DFT results

At the BEEF-vdW on rescaled rev-vdW-DF2 geometries level, interstitial nitrogen just below the Co/Si-terminated (100) surface of CoSi (weakest-bound N at 10.3 atoms/nm² (8/cell), most stable subsurface site at depth ≤ 2.15 Å, others still adsorbed) (remark: the same calculation in rev-vdW-DF2 missed its lab check on pure metals; metastable, as a structure with a displaced host atom lies lower; reference state: metastable, as a structure with another adatom moved lies over 1 eV lower) shows a ΔE relative to on-surface N of -0.35 eV.
According to BEEF-vdW on rescaled rev-vdW-DF2 geometries, interstitial nitrogen in the subsurface region of stepped Rh(211) (weakest-bound N at 9.9 atoms/nm² (7/cell), most stable subsurface site at depth ≤ 2.15 Å, others still adsorbed) (remark: the same calculation in rev-vdW-DF2 missed its lab check on pure metals; a whole plane shifted sideways, so it may depend on the slab's size; reference state: metastable, as a structure with two adatoms bonded lies lower) has a ΔE relative to on-surface N of 0.12 eV.
At the r²SCAN+rVV10 on rescaled rev-vdW-DF2 geometries level, subsurface interstitial N under the Si-terminated hexagonal MoSi2(10-11) surface (weakest-bound N at 5.6 atoms/nm² (4/cell), most stable subsurface site at depth ≤ 2.15 Å, others still adsorbed) (remark: the same calculation in rev-vdW-DF2 missed its lab check on pure metals; the layer reconstructs the surface, and other reconstructions may be lower; metastable, as a structure with another adatom moved lies lower; reference state: metastable, as a structure with another adatom moved lies lower) shows a ΔE relative to on-surface N of 0.66 eV.
At the BEEF-vdW on rescaled rev-vdW-DF2 geometries level, subsurface interstitial N under the Ni/Si-terminated NiSi(010) surface (axes b < a < c, the most weakly bound atom of an adsorbed layer of 5.2 N atoms/nm² (3 per cell), with the others left on the surface, most stable site 2.15 to 4.3 Å deep) (remark: the same calculation in rev-vdW-DF2 missed its lab check on pure metals) shows a ΔE relative to on-surface N of 2.63 eV.